DFT results

Compound, Space group, System, Theory, Remark, Result
Ru, P63/mmc, "jump of one solute Cu atom into a neighboring Ru vacancy, 2.64 Å jump with fractional vector 0.33, 0.67, 0.5", RPBE, not checked against measurements, saddle-point energy relative to the initial state 1.16 eV
SiI3CH3 adsorbed on Si-terminated ZrSi2(021) (axes c < a < b), -, -, rev-vdW-DF2, this method missed its lab check on binding energies, "harmonic-oscillator adsorption free energy at 10 Pa, 200 °C 0.53 eV; harmonic-oscillator adsorption free energy at 10 Pa, 300 °C 0.80 eV; harmonic-oscillator adsorption free energy at 10 Pa, 400 °C 1.06 eV"
low-density amorphous InGaZnO₄ (mass density 5.53 g/cm³) containing an H_i defect, -, sample-averaged, DD-PBE0 + transition-state theory with r2SCAN prefactors, "a learned potential made the glass; the activation energy is too high, to judge by measurements", log₁₀(D / cm² s⁻¹) in charge state +1 at 100 °C -19.3; log₁₀(D / cm² s⁻¹) in charge state +1 at 200 °C -15.5; log₁₀(D / cm² s⁻¹) in charge state +1 at 300 °C -13.1; log₁₀(D / cm² s⁻¹) in charge state +1 at 400 °C -11.4
amorphous Ga-Zn oxide (Ga:Zn = 5:1), -, "O atom (bonded to 3 Ga and 1 Zn; to 3 Ga without the defect; 3.72 Å from the defect) at an O vacancy (charge +2; the missing O was bonded to 3 Ga; nearest metals Ga at 2.3 Å, Ga at 2.3 Å, Ga at 2.6 Å, Ga at 2.8 Å and Ga at 3.5 Å)", LAK on r2SCAN geometries, such values missed their lab check; a learned potential made the glass, ¹⁷O quadrupole coupling C_Q (eQV_zz/h) -3.04 MHz
Mo(CO)₆ on clean monoclinic ZrO₂(1̄11), -, "not dissociated, surface concentration 0.75E14 cm-2", HSE06-D3//r2SCAN+rVV10, not checked against measurements, adsorption energy (negative if bound) -1.56 eV
"gallium zinc oxide (amorphous, 1 Ga per 1 Zn)", -, "Zn atom (bonded to 3 O; 3.61 Å from the defect) at interstitial H (charge +1; as a hydroxyl; nearest metals Ga at 2.3 Å, Zn at 2.3 Å, Ga at 2.4 Å, Ga at 2.6 Å and Zn at 2.8 Å)", DFT-r2SCAN, "not checked against measurements; a learned potential made the glass; without the cell's charged background, about 0.2 eV higher per unit of positive charge; with the core hole its sign may differ", "Zn 1s binding energy shift in the initial-state approximation, relative to the Zn mean in the pristine film 0.79 eV; defect-induced initial-state shift in the Zn 1s binding energy of the same atom 0.09 eV"
"SiH2(NHtBu)2 adsorbed on TiN(111), with a full layer of O in the places of the next N", -, "not dissociated, surface concentration 0.68E14 cm-2", r2SCAN+rVV10, "an idealized termination; at best metastable, as a reacted form is lower in r2SCAN+rVV10; a bond of the surface opens", shortest N(adsorbate)-Ti(surface) bond length 2.12 Å; d_min(H···O) for N-H···O hydrogen bonds donated by the adsorbate 2.17 Å; largest Δd(Si-N) on adsorption 0.138 Å; largest Δd(C-N) on adsorption 0.057 Å; largest Δd(N-H) on adsorption 0.015 Å
Ti6O, P-31c, r2SCAN structure, LAK + Boltzmann transport with a constant mean free path, the same calculation in r2SCAN missed its lab check, Hall carrier density at 295 K from the absolute value of the average Hall coefficient 2.59 ×10²² cm⁻³; Hall mobility at 295 K normalized to a 1 nm mean free path 1.01 cm²/(V s)